Simulation summary

r²SCAN run on orthorhombic Y3ZnSi3 (yttrium zinc silicide) (space group Imm2, #44) finished: plasma energy = 2.80 eV, rms band velocity at the Fermi level = 3.89 ×10⁵ m/s, figure of merit ρ_0λ = 25.5 ×10⁻¹⁶ Ω m², minimum unscreened plasma frequency = 2.36 eV, largest intraband plasma frequency = 3.44 eV, electrical resistivity times electron mean free path (ρ·λ) for transport along the best axis = 17.8 ×10⁻¹⁶ Ω m²
r²SCAN run on orthorhombic Eu-Au-In compound EuAuIn (space group Pnma, #62) finished: plasma energy = 2.31 eV, rms band velocity at the Fermi level = 3.01 ×10⁵ m/s, figure of merit ρ_0λ = 30.4 ×10⁻¹⁶ Ω m², minimum unscreened plasma frequency = 2.13 eV, largest intraband plasma frequency = 2.61 eV, electrical resistivity times electron mean free path (ρ·λ) for transport along the best axis = 25.4 ×10⁻¹⁶ Ω m²
r²SCAN run on tetragonal Sr2NiPt3Si4 (strontium nickel platinum silicide) (space group P-4m2, #115) finished: plasma energy = 4.69 eV, rms band velocity at the Fermi level = 5.80 ×10⁵ m/s, figure of merit ρ_0λ = 13.3 ×10⁻¹⁶ Ω m², minimum unscreened plasma frequency = 2.94 eV, largest intraband plasma frequency = 5.35 eV, electrical resistivity times electron mean free path (ρ·λ) for transport along the best axis = 9.90 ×10⁻¹⁶ Ω m²
r²SCAN run on orthorhombic Sc2SnP (scandium tin phosphide) (space group Cmcm, #63) finished: plasma energy = 2.92 eV, rms band velocity at the Fermi level = 4.22 ×10⁵ m/s, figure of merit ρ_0λ = 26.4 ×10⁻¹⁶ Ω m², minimum unscreened plasma frequency = 2.37 eV, largest intraband plasma frequency = 3.74 eV, electrical resistivity times electron mean free path (ρ·λ) for transport along the best axis = 16.0 ×10⁻¹⁶ Ω m²
r²SCAN run on orthorhombic Ca-Au-In compound CaAu2In4 (space group Cmmm, #65) finished: plasma energy = 5.88 eV, rms band velocity at the Fermi level = 10.4 ×10⁵ m/s, figure of merit ρ_0λ = 15.6 ×10⁻¹⁶ Ω m², minimum unscreened plasma frequency = 4.05 eV, largest intraband plasma frequency = 6.90 eV, electrical resistivity times electron mean free path (ρ·λ) for transport along the best axis = 12.0 ×10⁻¹⁶ Ω m²
r²SCAN run on Hf3As2 (space group Pnma) finished: plasma energy = 2.22 eV, rms band velocity at the Fermi level = 3.10 ×10⁵ m/s, figure of merit ρ_0λ = 34.0 ×10⁻¹⁶ Ω m², minimum unscreened plasma frequency = 1.92 eV, largest intraband plasma frequency = 2.59 eV, electrical resistivity times electron mean free path (ρ·λ) for transport along the best axis = 29.8 ×10⁻¹⁶ Ω m²
r²SCAN run on cubic Zr-Pd-Zn compound Zr6PdZn (space group Pm-3, #200) finished: plasma energy = 3.76 eV, rms band velocity at the Fermi level = 2.89 ×10⁵ m/s, figure of merit ρ_0λ = 11.5 ×10⁻¹⁶ Ω m², current spin polarization = 1 %
r²SCAN run on orthorhombic Ta-Nb-Rh-Cu compound TaNbRhCu (space group Pmmm, #47) finished: plasma energy = 6.21 eV, rms band velocity at the Fermi level = 5.61 ×10⁵ m/s, figure of merit ρ_0λ = 7.68 ×10⁻¹⁶ Ω m², minimum unscreened plasma frequency = 5.95 eV, largest intraband plasma frequency = 6.44 eV, electrical resistivity times electron mean free path (ρ·λ) for transport along the best axis = 7.03 ×10⁻¹⁶ Ω m²
r²SCAN run on Rh3In (space group I4/mmm) finished: plasma energy = 2.65 eV, rms band velocity at the Fermi level = 2.33 ×10⁵ m/s, figure of merit ρ_0λ = 21.0 ×10⁻¹⁶ Ω m², minimum unscreened plasma frequency = 2.62 eV, largest intraband plasma frequency = 2.71 eV, electrical resistivity times electron mean free path (ρ·λ) for transport along the best axis = 20.3 ×10⁻¹⁶ Ω m²
r²SCAN run on monoclinic Ta4W2Al3C3 (tantalum tungsten aluminum carbide) (space group C2/c, #15) finished: plasma energy = 3.86 eV, rms band velocity at the Fermi level = 5.13 ×10⁵ m/s, figure of merit ρ_0λ = 18.4 ×10⁻¹⁶ Ω m², minimum unscreened plasma frequency = 2.10 eV, largest intraband plasma frequency = 4.55 eV, electrical resistivity times electron mean free path (ρ·λ) for transport along the best axis = 13.9 ×10⁻¹⁶ Ω m²
r²SCAN run on tetragonal TaNb4Cu4Si4 (tantalum niobium copper silicide) (space group I4/m, #87) finished: plasma energy = 2.50 eV, rms band velocity at the Fermi level = 3.57 ×10⁵ m/s, figure of merit ρ_0λ = 29.1 ×10⁻¹⁶ Ω m², minimum unscreened plasma frequency = 2.37 eV, largest intraband plasma frequency = 2.74 eV, electrical resistivity times electron mean free path (ρ·λ) for transport along the best axis = 24.8 ×10⁻¹⁶ Ω m²
r²SCAN run on TaV2Ga (space group P4/mmm) finished: plasma energy = 2.87 eV, rms band velocity at the Fermi level = 3.13 ×10⁵ m/s, figure of merit ρ_0λ = 19.7 ×10⁻¹⁶ Ω m², minimum unscreened plasma frequency = 1.81 eV, largest intraband plasma frequency = 3.27 eV, electrical resistivity times electron mean free path (ρ·λ) for transport along the best axis = 15.2 ×10⁻¹⁶ Ω m²
r²SCAN run on Yb3PbO (space group Pm-3m) finished: plasma energy = 1.06 eV, rms band velocity at the Fermi level = 2.26 ×10⁵ m/s, figure of merit ρ_0λ = 132 ×10⁻¹⁶ Ω m²
r²SCAN run on orthorhombic Sc-Hf-Co compound ScHf5Co6 (space group Cmmm, #65) finished: plasma energy = 3.92 eV, rms band velocity at the Fermi level = 5.11 ×10⁵ m/s, figure of merit ρ_0λ = 17.2 ×10⁻¹⁶ Ω m², minimum unscreened plasma frequency = 3.74 eV, largest intraband plasma frequency = 4.09 eV, electrical resistivity times electron mean free path (ρ·λ) for transport along the best axis = 16.0 ×10⁻¹⁶ Ω m²
r²SCAN run on tetragonal Hf-Zr-Co compound Hf2ZrCo2 (space group P4/mbm, #127) finished: plasma energy = 2.62 eV, rms band velocity at the Fermi level = 2.01 ×10⁵ m/s, figure of merit ρ_0λ = 15.5 ×10⁻¹⁶ Ω m², minimum unscreened plasma frequency = 2.19 eV, largest intraband plasma frequency = 3.31 eV, electrical resistivity times electron mean free path (ρ·λ) for transport along the best axis = 9.82 ×10⁻¹⁶ Ω m²
r²SCAN run on tetragonal Sr-Mg-In compound Sr2MgIn7 (space group P-4m2, #115) finished: plasma energy = 4.01 eV, rms band velocity at the Fermi level = 8.47 ×10⁵ m/s, figure of merit ρ_0λ = 27.6 ×10⁻¹⁶ Ω m², minimum unscreened plasma frequency = 2.28 eV, largest intraband plasma frequency = 4.64 eV, electrical resistivity times electron mean free path (ρ·λ) for transport along the best axis = 21.4 ×10⁻¹⁶ Ω m²